## low-density non-crystalline InGaZnO4 (mass density 5.53 g/cm³), Zn atom (bonded to 3 O at 1.85 to 1.95 Å), defect-free, melt-quenched sample 2
r²SCAN with semicore states results
remark: such values missed their lab check; a learned potential made the glass
⁶⁷Zn quadrupole coupling C_Q (eQV_zz/h): 48.6 MHz